tetragonal Mg2Cd3Te5 in I-4m2
functional: DFT (r2SCAN)
E_f: -0.76 eV atom⁻¹

rhombohedral ScTiP2 in R-3m, at 20 GPa
functional: DFT (PBEsol)
remark: without LO-TO splitting
highest-frequency Γ mode without LO–TO splitting: 463 cm^-1